Computed values

Calculations on the reaction ZrCl4 → ZrCl3* + Cl* at a full inhibitor layer of butanethiol (bound by BuSH → C4H9* + S* + ½ H2; 2.7 per nm²) on bare W(110) (1.48 nm² cell) with rev-vdW-DF2//r2SCAN+rVV10 (remark: not checked against measurements; the inhibitors move aside, over an unknown barrier; the top may be a constrained point on the way into the layer) yield a transition-state energy (relative to the separated reactants) of -0.06 eV.